Calculated properties

amorphous Ga-Zn mixed oxide with a molar Ga-to-Zn ratio of 1:1, Ga atom (with a share of the trapped electrons; neighbours O at 1.88 and 1.92 Å; H at 1.69 Å; nearest metal Ga at 2.47 Å; 1.09 Å from the defect) at an O vacancy holding one H (charge -1; as H on metal; the missing O was bonded to 2 Ga and 2 Zn; nearest metals Ga at 1.1 Å, Ga at 1.7 Å, Zn at 2.3 Å, Zn at 2.4 Å and Zn at 3.5 Å) by LAK ΔSCF on r²SCAN geometries (remark: not checked against measurements; a learned potential made the glass; metals trap two of the electrons; without the cell's charged background, about 0.2 eV higher per unit of positive charge) -> core-electron binding energy shift ΔCEBE of Ga 2p from the Ga mean in the defect-free film -0.27 eV
wurtzite AlN alloyed with Ga and Lu at 12.5% and 12.5% of the cation sites, respectively, cell relaxed to zero stress, single Al36Ga6Lu6N48 SQS, all units switched together via the layered hexagonal phase by PBEsol (remark: the same calculation in r2SCAN+rVV10 missed its lab check; real films switch at far lower fields) -> intrinsic Ec from the steepest slope of the path (forward) 24.5 MV/cm, Ec (intrinsic, max. path slope, backward) 24.7 MV/cm
an extra Ge atom in amorphous W39Si23N38, relaxed from the largest voids, mean over sites by RPBE on r²SCAN geometries (remark: not checked against measurements; a learned potential made the glass; the glass settled further at some sites) -> E_sol vs. bulk Ge 0.96 eV
4H-carborundum, nearest-neighbor F_i–Sc_Si pair, 4H polytype, charge -2, Cs symmetry, local vibrational mode: the 3rd highest of 4, mostly of atoms other than the defect's F, in a phonon gap by HSE06 at r²SCAN's lattice (remark: its lab check passed, but had no case like this) -> harmonic frequency 672 cm-1
IGZO (R3m, #160), P_O, ordered model, O site with 3 Ga and 1 Zn neighbors, q = -1, defect density 1e20 cm⁻³, without phonon-carrier scattering, isotropic average by HSE06 (partly with r²SCAN force constants) + T-matrix and Boltzmann transport (remark: the same calculation in r2SCAN missed its lab check on dopants that give free carriers; the defect's scattering is probably a little low; the real, disordered material conducts heat much less well; probably a little high, from the phonon mesh) -> increase in thermal resistivity at 300 K 22 m K/kW
oxygen interstitial close to the amorphous Al2O3/amorphous InGaZn4O7 interface, within amorphous InGaZn4O7, 6.4 Å off interface 2, attached to 3 In in charge state q = 0, to 3 In in charge state q = -2 by TASK (remark: one site in one model; a metastable level in HSE06; the defect moves or rebonds away from this site; its depth differs with its charge; the same calculation in HSE06 missed its lab check) -> ε(0/-1) − E_VBM, a-InGaZn4O7 1.13 eV
hydroxylated m-HfO2(-111) slab with 2.3 singly coordinated and 2.3 bridge-bonded OH groups per nm² of surface, surface Hf atom (bonded to 5 O, and to Cl of the adsorbate; 1.6 Å below the adsorbate-free surface's top heavy atom) beside intact adsorbed WCl6, 0.76 nm⁻² coverage by PBEsol ΔSCF on r²SCAN+rVV10 geometries (remark: its lab check passed, but had no case like this; its calibration, in a metal, may not carry over; at best metastable, as a reacted form is lower; a bond of the surface opens; less sure for a transition metal in a compound) -> Hf 4f7/2 binding energy (referenced to the vacuum level of the adsorbate-free surface, calibrated to one measured line) 21.12 eV
hydroxylated wurtzite ZnO(0001), with 5.6 bridging OH per nm², Si atom (in Cl5Si2; bonded to 2 Cl and Si, and to O of the surface) of reacted Si2Cl6 (split into Cl5Si2 (on O) and Cl (on Zn)), coverage 0.92 per nm² by r²SCAN ΔSCF on r²SCAN+rVV10 geometries (remark: not checked against measurements; the slab has an unscreened polarization field; other products may be lower) -> Si 2p3/2 binding energy shift relative to Si bonded to 3 Cl and Si in gas-phase Si2Cl6 -3.50 eV, Si 2p3/2 chemical shift in the initial-state approximation, referenced to silicon bonded to 3 Cl and one Si in the free Si2Cl6 molecule -2.57 eV, ΔBE_final-state(Si 2p3/2) vs. Si bonded to 3 Cl and Si in Si2Cl6(g) -0.93 eV
amorphous oxide with a metal composition of In:Ga:Zn = 2:1:2, O atom (bonded to 2 In and 1 Ga; 3.76 Å from the defect) at an O vacancy (charge 0; the missing O was bonded to 1 In, 1 Ga and 1 Zn; nearest metals Ga at 1.6 Å, In at 1.6 Å, Zn at 2.0 Å, In at 3.3 Å and Zn at 3.4 Å) by r²SCAN (remark: not checked against measurements; a learned potential made the glass; with the core hole its sign may differ) -> initial-state ΔBE(O 1s) vs. the O mean in the defect-free film 0.12 eV, initial-state O 1s core-level shift (CLS) from the same atom's binding energy in the pristine structure -0.22 eV
the reaction SiH2Cl2* → SiHCl2* + H* on Si-terminated tetragonal WSi2(112) precovered with 18.5 W per nm², 1.24 nm² cell by rev-vdW-DF2 (remark: this method missed its lab check on clean surfaces' barriers; the layer is metastable; only an estimate, as no saddle converged; a reactant or product has no intact minimum; it binds differently on the clean surface; further bonds break past the saddle) -> ETS(covered) − ETS(clean), both relative to the gas phase -3.64 eV
OH-covered amorphous SiO2 (4.1 nm⁻²), etch step (*O)SiF3 + HF(g) → *OH + SiF4(g) (HF breaking the last Si-O back bond; once the site has reacted with 2 HF), initial bond lengths at one Si site: Si–F 1.56, 1.57, 1.57 Å, Si–O 1.60 Å, cell area 1.45 nm² by ωB97M-V//r²SCAN+rVV10 (remark: not checked against measurements; one patch of a glass that a learned potential made; one site of one small amorphous model; the surface is metastable, as it has a lower form) -> adsorption energy of the reactant in the initial state, negative when bound -0.58 eV
gaseous FeI2(CO)2, name: dicarbonyldiiodoiron by binary-encounter-Bethe (BEB) theory on G0W0 levels//ωB97X-D3(BJ) (remark: not checked against measurements; a ground state's spin is unsure) -> total electron impact ionisation cross-section at 70 eV 19.8 Å², total electron impact ionisation cross-section at 100 eV 19.1 Å², total electron impact ionisation cross-section at 200 eV 15.2 Å², total electron impact ionisation cross-section at 500 eV 9.09 Å², total electron impact ionisation cross-section at 1000 eV 5.58 Å²
V_O near the a-HfO2/a-Al2O3 interface, 3-coordinated site (all Hf) in amorphous HfO2, 1.9 Å away from interface 1 by HSE06 (remark: one site in one model; a metastable level; the glass itself may hold the carrier; the defect moves or rebonds away from this site; a lower structure may be missing; this method missed its lab check; includes rebonding) -> ε_vert(+1→+2) − E_VBM(a-HfO2) 2.08 eV, mass-weighted structural difference between the equilibrium geometries in charge states +2 and +1 19.1 amu^½ Å
fluorinated m-ZrO2(-111) with 18.0 F/nm², reaction Zr(NMe2)* + F* + HNMe2(g) → Zr(NMe2)2* + HF(g) at a top Zr atom (originally bonded to 6 F; already out on the surface, 6.4 Å from its lattice site), with surface reconstruction, 1.33 nm² surface cell by HSE06-D3(BJ)//r²SCAN+rVV10 (remark: not checked against measurements; includes a rearrangement of the surface; the surface has many rebuilt forms, and lower ones may exist; the surface is metastable, as it has a lower form) -> reaction energy of the ligand uptake step 0.88 eV
Ti(C6H6)2* → Ti(C6H6)* + C6H6* on the Si-terminated C49-TiSi2(021) surface (a < c < b) by harmonic transition-state theory on optB88-vdW//rev-vdW-DF2 (remark: the same calculation in rev-vdW-DF2 missed its lab check on barriers; the path may rise further; only an estimate, as no saddle converged) -> log10(kf/s⁻¹) at 200 °C 10.3, log10(kf/s⁻¹) at 300 °C 10.7, log10(kf/s⁻¹) at 400 °C 11.0, log10 of the reverse rate constant in s⁻¹ at 300 °C, per site at unit coverages -8.0, log10 of the reaction probability per incident gas molecule at 300 °C 0.0
H-covered InN(0001) with a 2×2 N-adatom reconstruction, reaction GeH4(g) + H* → GeH3* + H2(g) (exchange with a surface group; the molecule's H atom bonds to the surface group's H atom, and the rest of the molecule stays on the surface) at a surface N adatom, surface supercell of 1.30 nm² by RPBE//r²SCAN+rVV10 (remark: not checked against measurements) -> activation barrier from the adsorbed state 1.47 eV, TS energy vs. separated reactants 1.68 eV, Ea,rev (from an intermediate) 2.06 eV, overall activation energy, largest rise from any state to a later one, with desorption included 1.68 eV